Computed values

1. orthorhombic Na2Ni2Pd3S6 in No. 71: r2SCAN+rVV10 atomic volume 17.3 A^3/atom
2. Y3MgH4 in P4/mmm, species: H2: DFT-r2SCAN decomposition energy per H2 released 2.40 eV per molecule, first-step weight loss due to H2 release 1.37 %
3. monoclinic MnO(OH) in No. 8: DFT (LDA) largest atomic magnetic moment 2.89 Bohr magnetons, magnetisation μ0M 0.00 T, E(lowest non-FM order) − E(FM) -177 meV per magnetic atom
4. TlTaSe2 in P-6m2: DFT-r2SCAN total magnetic moment per atom 0.00 μB per atom
5. orthorhombic Ca2AuN in No. 63: DFT-r2SCAN ΔEf -0.92 eV/atom
6. tetragonal LiMg3Mn2H12 in No. 115: DFT-r2SCAN mass density 2.43 g/cm^3, atomisation energy per atom 2.47 eV/atom, total DOS at the Fermi energy 0.142 per eV per atom
7. monoclinic MnVF8 in No. 12: r2SCAN+U+rVV10 ΔEf -2.65 eV/atom
8. orthorhombic Hf2NiPt in No. 51: DFT-r2SCAN calculated Eg 0.00 eV